Calculated properties

polar orthorhombic (Pca21) HfO2 with Gd on 3.12% of the cation sites and F on 1.56% of the anion sites, at zero stress, one Hf31GdO63F SQS realization, spatially uniform switching, roles of polar and spacer layers exchanged / HSE06 on r²SCAN+rVV10 geometries (remark: another path to the same state is lower; 4f levels left out) / theoretical band gap (at the transition state): 6.69 eV
unsupported 8-cation-layer (011) slab cleaved from ferroelectric o-ZrO2 (Pca21), polar axis [001], H2O-covered surfaces (2 H2O/38 Å² each) / r²SCAN+rVV10 (remark: not checked against measurements; it may have no barrier to the lower form; only metastable) / mean bond distance to the cation for 1-coordinate H2O on the positively polarised face: 2.30 Å / mean q_Bader of H2O bound to 1 cation (P+ surface): 0.01 e
beta-Si3N4, iron interstitial, net spin moment: 3 μB for charge -1, 2 μB for charge -2, metastable defect configuration for charge -1 / HISS (remark: a lower electronic state was found; the carrier changes its orbital on the way; one vibration describes it poorly; such barriers missed their lab check, and real ones can be far lower) / Marcus-theory energy barrier to electron capture, initial charge -1: 0.00 eV
Mo(110) with half a monolayer of O adsorbed at three-fold hollows in a (2×1) pattern, surface Mo atom (bonded to O and 10 Mo, and to O of the adsorbate; 1.1 Å below the adsorbate-free surface's top heavy atom) beside intact adsorbed MeSO3H, adsorbate coverage of 0.89 per nm² / r²SCAN+rVV10 (remark: at best metastable, as a reacted form is lower) / bond distance R(Mo–O): 2.11 Å / minimum Mo–Mo bond length: 2.60 Å / largest bond length d(Mo–Mo): 3.24 Å / Mo–O bond length to the adsorbate: 2.23 Å
monoclinic HfO2 [P21/c], interstitial C, net spin 0 μB at charge +4 and 1 μB at charge +3, in a metastable form at charge +4 / DD-r²SCAN (remark: one charge is never the lowest (negative U); the host also self-traps holes; such barriers missed their lab check, and real ones can be far lower) / height of the crossing point above the initial-state minimum in the configuration coordinate diagram, hole capture at q = +3: 0.05 eV / activation barrier for capture of a hole at charge +3, Marcus model: 0.04 eV
rutile cell of 8 TiO2 formula units with substitution of 1 Al for Ti and 1 F for O, lowest-energy arrangement considered, (101) film with in-plane lattice parameters fixed to those of IrO2, SG P1, axes as in ideal rutile / r²SCAN+rVV10 (remark: this method missed its lab check; for one orientation of the dopants; r2SCAN+rVV10 missed a lab check of how strain shifts anatase's soft mode; undoped rutile TiO2 comes out much too soft) / soft-mode frequency along the a axis: 78 1/cm / ω_soft (E ∥ b): 101 1/cm / c-axis soft-mode frequency: 122 1/cm / relative weight of the soft mode in the phonon part of the permittivity (E ∥ a): 0.11 / soft-mode fraction of the ionic dielectric constant along b: 0.10 / Δε_soft/ε_ion along c: 0.61
MeSH adsorbed on amorphous SiO2 with 4.1 Si-CH3 per nm², non-dissociative adsorption, θ = 0.69 nm⁻² / HSE06-D3//r²SCAN+rVV10 (remark: not checked against measurements; one small patch, and a learned potential made the glass) / adsorption energy, defined as E(adsorbate/surface) − E(surface) − E(free adsorbate): -0.55 eV
reactant complex of the gas-phase reaction Hf(CH3O)(MeCp)2(CH3) + Si(OH)(NH2)3 → Hf(OSi(NH2)3)(CH3O)(MeCp)2 + CH4, singlet; second reactant: a molecular model of a silanol on nitride; surface modeled: silicon nitride / PW6B95-D3(BJ)//ωB97X-D3(BJ) (remark: not checked against measurements) / enthalpy minus the summed enthalpies of the isolated reactants, all at 298 K: -39.8 kJ/mol
LaSi2 [I41/amd], 0.2 at% Si above stoichiometry / PBEsol + transition-state theory with r²SCAN vibrations (remark: the same calculation in r2SCAN missed its lab check on diffusion in compounds; leaves out a mechanism that could be faster; a lower path may exist) / E_a of Si net-transport diffusivity (not tracer) at 300 °C, ⊥ c: 1.73 eV / log10[D_Si (cm² s⁻¹)] for net mass transport, not tracer diffusion, at 100 °C, ⊥ c: -23.8 / log10[D_Si (cm² s⁻¹)] for net mass transport, not tracer diffusion, at 300 °C, ⊥ c: -15.7 / log10[D_Si (cm² s⁻¹)] for net mass transport, not tracer diffusion, at 400 °C, ⊥ c: -13.4
wz-GaN:Mg,Zr with 16.7% Mg and 16.7% Zr as percentages of all cation sites, film orientation (0001), -2% biaxial strain, single quasi-random Ga32Mg8Zr8N48 supercell, mono-domain / r²SCAN+rVV10 (remark: this method missed its lab check) / effective piezoelectric coefficient d33,f of a clamped film along the film normal: 4.35 pm/V
amorphous In-Ga-Zn oxide (In:Ga:Zn = 3:2:1), O atom (bonded to 1 In and 2 Ga; 3.11 Å from the defect) at interstitial H (charge -1; as a hydroxyl; nearest metals Ga at 2.4 Å, Zn at 2.6 Å, In at 2.7 Å, Ga at 2.8 Å and In at 2.9 Å) / r²SCAN (remark: not checked against measurements; a learned potential made the glass; it may ionize in a larger cell; metals trap two of the electrons, and in HSE06 such forms are almost never as stable as charge +1; without the cell's charged background, about 0.2 eV higher per unit of positive charge; with the core hole its sign may differ) / initial-state O 1s core-level binding energy shift relative to the O average in the defect-free film: -0.77 eV / initial-state ΔBE(O 1s) vs. the same atom without the defect: -0.17 eV
elementary step AlH3Cl(ads) + Cu(ads) → AlH2Cl(ads) + CuH(ads) on θ-CuAl2(001) with Al termination / harmonic transition-state theory on rev-vdW-DF2 (remark: this method missed its lab check on barriers; the saddle has no imaginary mode on a rigid slab) / log₁₀(k_−1/s⁻¹), reverse step, per site with θ = 1 for each reacting adsorbate, T = 300 °C: 10.1
bare (001) surface of C54-TiSi2, C atom (bonded to H and 2 C, and to Ti of the surface; one of 3 alike) of intact adsorbed Pt(MeCp)Me3, adsorbate coverage of 0.64 per nm² / RPBE ΔSCF on r²SCAN+rVV10 geometries (remark: not checked against measurements; the thin slab distorts; the surface is metastable, as it has a lower form; partly dissociated, with a bond stretched by over 18%; at best metastable, as a reacted form is lower) / core-level C 1s binding-energy shift (relative to C bonded to H, 2 C and Pt in gaseous Pt(MeCp)Me3, 1.41, 1.43 and 2.33 Å from its heavy neighbours, after adding the adsorbate-free surface's work function): -2.08 eV
gas-phase dissociative ionization e⁻ + ScHEt2 → ScEt2⁺ (rearranged) + H + 2 e⁻ / PBE0-D3(BJ)//ωB97X-D3(BJ) (remark: not checked against measurements) / thermochemical reaction threshold ΔE(0 K): 8.35 eV
gaseous C2F6, name: hexafluoroethane / CCSD(T)//ωB97X-D3(BJ) / vertical ionisation energy (VIE): 14.52 eV / adiabatic ionization potential: 12.66 eV
carbon–rhodium neutral-atom pair in isolation, lowest state found, classical two-body scattering using the repulsive portion of V(R), COM collision energy / scalar-relativistic PBE0 (remark: not checked against measurements) / momentum-transfer cross section at 100 eV: 2.28 Å² / momentum-transfer cross section at 300 eV: 1.43 Å² / momentum-transfer cross section at 1000 eV: 0.695 Å² / momentum-transfer cross section at 3000 eV: 0.306 Å²
NbCl5 + AlH3 → NbHCl4 + AlH2Cl (gas-phase ligand exchange) / transition-state theory with Eckart tunneling on PW6B95-D3(BJ)//ωB97X-D3(BJ) (remark: not checked against measurements; in ωB97M-V at 300 °C it's limited by collisions, so only an upper bound; overstated, as the saddle lies below the reactants) / log10 rate constant (cm3 molecule-1 s-1, 100 °C, high-P limit): -9.4 / log10 rate constant (cm3 molecule-1 s-1, 200 °C, high-P limit): -9.3 / log10 rate constant (cm3 molecule-1 s-1, 300 °C, high-P limit): -9.3 / log10 rate constant (cm3 molecule-1 s-1, 400 °C, high-P limit): -9.2
technetium–hafnium neutral-atom pair in isolation, lowest-energy electronic solution found, head-on encounter, energy as E_CM / scalar-relativistic r²SCAN (remark: not checked against measurements) / internuclear separation at closest approach for E = 300 eV: 0.929 Å / internuclear separation at closest approach for E = 1000 eV: 0.705 Å / internuclear separation at closest approach for E = 3000 eV: 0.521 Å
bare TiN(100), F atom (in F5Mo; bonded to Mo, and to Ti of the surface; one of 4 alike) of the adsorbed product of the step MoF6 → MoF5* + F*, coverage 0.86 per nm² / r²SCAN ΔSCF on r²SCAN+rVV10 geometries (remark: not checked against measurements; the program warned about the relaxation's electronic state; may be in another magnetic state; the product may have lower forms; may include a change of magnetic state) / F 1s core-level shift (CLS) from F bound to Mo in gas-phase MoF6 after conversion to the vacuum scale by adding the adsorbate-free surface's work function: -6.41 eV / F 1s core-level shift minus its initial-state part, both relative to F bonded to Mo in gas-phase MoF6 and with the adsorbate-free surface work function added: -2.99 eV
rutile MgF2 [P42/mnm], carbon interstitial / HSE (remark: a lower state may be missing; the host's gap may be too narrow; this method missed its lab check) / transition level (2+/4+) above E_v: 2.26 eV / transition level (2+/4+) below E_c: 7.21 eV / transition level (0/2+) above E_v: 4.87 eV / transition level (0/2+) below E_c: 4.60 eV / acceptor level (1−/0) above E_v: 7.11 eV / acceptor level (1−/0) below E_c: 2.36 eV
a-InZnO (In:Zn = 1:1), Zn atom (bonded to 5 O at 1.99 to 2.38 Å), defect-free, melt-quenched sample 3 / r²SCAN (remark: such values missed their lab check; a learned potential made the glass) / ⁶⁷Zn NQCC (C_Q): -13.3 MHz / η_Q: 0.47
SiBr2 adsorbed on Si-terminated Mo5Si3(110) / optB88-vdW//rev-vdW-DF2 (remark: the same calculation in rev-vdW-DF2 missed its lab check on binding energies) / harmonic Gibbs free energy of adsorption at 10 Pa and 200 °C: -1.29 eV / harmonic Gibbs free energy of adsorption at 10 Pa and 300 °C: -1.03 eV / harmonic Gibbs free energy of adsorption at 10 Pa and 400 °C: -0.77 eV
bare Co(0001), inhibitor layer of 3-hexyne (bound by hexyne → C6H9* + ½ H2), 1.47 nm² cell / r²SCAN+rVV10 (remark: this method missed its lab check on layers' densities and losses) / stepwise reaction energy per added molecule for a coverage increase from 0 to 0.7 molecules/nm²: -2.38 eV / stepwise reaction energy per added molecule for a coverage increase from 0.7 to 1.4 molecules/nm²: -2.33 eV / stepwise reaction energy per added molecule for a coverage increase from 1.4 to 2 molecules/nm²: -2.30 eV / stepwise reaction energy per added molecule for a coverage increase from 2 to 2.7 molecules/nm²: -1.88 eV / stepwise reaction energy per added molecule for a coverage increase from 2.7 to 3.4 molecules/nm²: -0.67 eV / stepwise reaction energy per added molecule for a coverage increase from 3.4 to 4.1 molecules/nm²: 0.41 eV
dissociation of MoCl3I into MoCl3 and I in the gas phase / CCSD(T)//ωB97X-D3(BJ) (remark: not checked against measurements; some of this molecule's thresholds have a large triples correction) / bond dissociation energy at 0 K: 2.08 eV
dissociative ionization of gas-phase TiH2F by electron impact to give TiHF⁺ + H + 2e⁻ / ωB97M-V//ωB97X-D3(BJ) (remark: not checked against measurements; an electronic state is unsure) / thermochemical reaction threshold ΔE(0 K): 10.28 eV
amorphous Si2N2O, reaction Si-O + NH3 → Si-NH2 + H-O of one molecule with one Si-O bond, at one 1.67 Å bond picked for a low product, with the attacked Si bonded to 2 O and 2 N, and the leaving O to 2 Si at an angle of 89° to the bond / r²SCAN+rVV10 (remark: this method missed its lab check on reaction energies; a learned potential made the glass; other bonds change too) / ΔE_rxn (vs. free molecule + empty glass, negative = favourable): -0.04 eV
a-GaZnO (Ga:Zn = 2:1), Ga atom (neighbours O at 1.87, 1.87, 1.98 and 2.12 Å; H at 1.73 Å; nearest metal Zn at 3.02 Å; 1.63 Å from the defect) at an O vacancy holding two H (charge +2; as one H on metal and a hydroxyl; the missing O was bonded to 3 Ga; nearest metals Ga at 1.6 Å, Ga at 2.0 Å, Ga at 2.3 Å, Zn at 3.1 Å and Ga at 3.2 Å) / LAK on r²SCAN geometries (remark: such values missed their lab check; a learned potential made the glass) / C_Q (e²qQ/h) of ⁷¹Ga: 12.6 MHz / η_Q: 0.64
AlCl3 adsorption complex on clean Cu(111), non-dissociative adsorption, θ = 1.14 nm⁻² / vdW-DF2 / min. d(Al–Cu), adsorbate Al to surface Cu: 2.73 Å
P21/c monoclinic phase of HfO2 with Ca dopants at 3.12% of cation sites and charge-neutralizing O vacancies at 1.56% of sites, polar-phase (111) in-plane lattice, ε_∥ = +3%, this phase in its lowest-energy epitaxial orientation, single quasirandom Hf31CaO63 supercell / DFT-LDA (remark: not checked against measurements) / smallest pseudocubic lattice constant: 4.919 Å / middle pseudocubic lattice parameter: 5.082 Å / largest of the three pseudocubic cell lengths: 5.288 Å
diamond cubic Si [Fd-3m], B on Si's site next to Te on Si's site, in its lowest form at each charge / HSE / change in defect formation energy at -1.5% volumetric strain under hydrostatic deformation, charge state 0: -51 meV / change in defect formation energy at +1.5% volumetric strain under hydrostatic deformation, charge state 0: 45 meV / E_form(ε = -1%) − E_form(ε = 0), uniaxial σ ∥ [110], q = 0, lowest-energy orientation: -35 meV / E_form(ε = +1%) − E_form(ε = 0), uniaxial σ ∥ [110], q = 0, lowest-energy orientation: -5 meV
InGaZnO4 in the amorphous state, O atom (bonded to 2 In and 2 Zn; 2.72 Å from the defect) at an O vacancy holding one H (charge +1; as H on metal; the missing O was bonded to 3 In and 1 Zn; nearest metals Zn at 1.9 Å, In at 2.0 Å, In at 2.4 Å, In at 2.4 Å and Ga at 3.5 Å) / r²SCAN (remark: such values missed their lab check; a learned potential made the glass) / C_Q (e²qQ/h) of ¹⁷O: 2.19 MHz / η_Q: 0.42
thermal ALD of NiSi on Ni/Si-terminated NiSi(111) from Ni(iPr-amd)2, then SiCl4, then H2, doses: 10 Pa for 2 s then 100 Pa for 10 s then 100 Pa for 10 s, with 5 s purges, iPr-amd: N,N'-diisopropylacetamidinate / a mean-field microkinetic model on rev-vdW-DF2 (worse than guessing on published processes) (remark: this model missed its lab check; growth from the precursor alone may be false; the precursor already loosens a ligand as it lands; the model has no sink for the precursor's carbon, so any that stays limits growth; no growth of NiSi, with solid C favoured; that may be false, as this functional puts deposition too far uphill; not yet steady) / net Ni GPC at 100 °C: 0.0078 atoms/nm² / net Si GPC at 100 °C: 0.00 atoms/nm² / net Ni GPC at 200 °C: 0.00 atoms/nm² / net Si GPC at 200 °C: 0.0099 atoms/nm² / net Ni GPC at 300 °C: 0.033 atoms/nm² / net Si GPC at 300 °C: 0.012 atoms/nm²